Simulation summary

Compound; Space group; Functional; Result; experimental value
SnP2Se6; R3; r2SCAN+rVV10; "slope of Eg versus pressure -1.7 meV/GPa; calculated dE_g/d ln V 0.03 eV; calculated direct band gap deformation potential ∂Eg,dir/∂ln V 0.49 eV; hydrostatic bulk modulus 19.4 GPa"; -
anti-Ruddlesden-Popper Sr4P2O; I4/mmm; r2SCAN+rVV10; "slope of Eg versus pressure -24.5 meV/GPa; calculated dE_g/d ln V 1.38 eV; calculated direct band gap deformation potential ∂Eg,dir/∂ln V 1.40 eV; hydrostatic bulk modulus 56.2 GPa"; -
ordered Hg0.75Zn0.25S; P-43m; r2SCAN+rVV10; "slope of Eg versus pressure 30.9 meV/GPa; calculated dE_g/d ln V -2.06 eV; calculated direct band gap deformation potential ∂Eg,dir/∂ln V -2.06 eV; hydrostatic bulk modulus 66.5 GPa"; -
IrAuS4; P2/m; r2SCAN meta-GGA; "slope of Eg versus pressure -26.1 meV/GPa; calculated dE_g/d ln V 1.65 eV; calculated direct band gap deformation potential ∂Eg,dir/∂ln V -0.75 eV; hydrostatic bulk modulus 63.2 GPa"; -
MgP2; Cmce; r2SCAN meta-GGA; "slope of Eg versus pressure 21.0 meV/GPa; calculated dE_g/d ln V -1.41 eV; calculated direct band gap deformation potential ∂Eg,dir/∂ln V -1.41 eV; hydrostatic bulk modulus 67.2 GPa"; -
C8H12BrN3O3S; P2_1; r2SCAN+rVV10; "slope of Eg versus pressure -72.0 meV/GPa; calculated dE_g/d ln V 1.19 eV; calculated direct band gap deformation potential ∂Eg,dir/∂ln V 1.19 eV; hydrostatic bulk modulus 16.5 GPa"; -
BaSrZrSnO6; F-43m; r2SCAN meta-GGA; "slope of Eg versus pressure 72.4 meV/GPa; calculated dE_g/d ln V -11.9 eV; hydrostatic bulk modulus 165 GPa"; -
BaZnCl4; Pbcn; r2SCAN+rVV10; "slope of Eg versus pressure 36.6 meV/GPa; calculated dE_g/d ln V -1.03 eV; calculated direct band gap deformation potential ∂Eg,dir/∂ln V -1.03 eV; hydrostatic bulk modulus 28.2 GPa"; -
CoZnON; P4/nmm; r2SCAN meta-GGA; "slope of Eg versus pressure -3.8 meV/GPa; calculated dE_g/d ln V 0.57 eV; calculated direct band gap deformation potential ∂Eg,dir/∂ln V -0.57 eV; d ln M/d ln V 0.24; hydrostatic bulk modulus 151 GPa"; -
NbH10C4OS2Cl3; P1; r2SCAN+rVV10; "slope of Eg versus pressure -55.6 meV/GPa; calculated dE_g/d ln V 0.64 eV; calculated direct band gap deformation potential ∂Eg,dir/∂ln V 0.46 eV; hydrostatic bulk modulus 11.5 GPa"; -
Li2BaSiO4; P63cm; r2SCAN meta-GGA; "slope of Eg versus pressure 66.0 meV/GPa; calculated dE_g/d ln V -5.39 eV; calculated direct band gap deformation potential ∂Eg,dir/∂ln V -5.39 eV; hydrostatic bulk modulus 81.6 GPa"; -
Ga7BN8; Cm; r2SCAN meta-GGA; "slope of Eg versus pressure 27.7 meV/GPa; calculated dE_g/d ln V -5.80 eV; hydrostatic bulk modulus 209 GPa"; -
BiLiCs2Br6; Fm-3m; r2SCAN+rVV10; "slope of Eg versus pressure -9.2 meV/GPa; calculated dE_g/d ln V 0.20 eV; calculated direct band gap deformation potential ∂Eg,dir/∂ln V -0.89 eV; hydrostatic bulk modulus 21.8 GPa"; -
MgF2; Pbcn; r2SCAN meta-GGA; "slope of Eg versus pressure 69.4 meV/GPa; calculated dE_g/d ln V -7.01 eV; calculated direct band gap deformation potential ∂Eg,dir/∂ln V -7.01 eV; hydrostatic bulk modulus 101 GPa"; bulk modulus 69 GPa (α-PbO2 type)
C7H5CuN5O3; P-1; r2SCAN+rVV10; "slope of Eg versus pressure -9.3 meV/GPa; calculated dE_g/d ln V 0.13 eV; calculated direct band gap deformation potential ∂Eg,dir/∂ln V 0.17 eV; d ln M/d ln V 0.04; hydrostatic bulk modulus 13.9 GPa"; -
CrOSe; C2/m; r2SCAN meta-GGA; "slope of Eg versus pressure 5.7 meV/GPa; calculated dE_g/d ln V -0.60 eV; calculated direct band gap deformation potential ∂Eg,dir/∂ln V 0.21 eV; d ln M/d ln V 0.42; hydrostatic bulk modulus 106 GPa"; -